Computed values

trigonal BiCuSe2 [P3m1, No. 156] was studied in r²SCAN+rVV10, where its heat of formation equals -0.23 eV per atom. When BiCuSe2 (phase not stated) is measured, the formation enthalpy is -105.9 kJ/mol (298 K, EMF). Pb3WN4 [R3m] was studied in HSE06 hybrid DFT, where its heat of formation equals 0.27 eV per atom.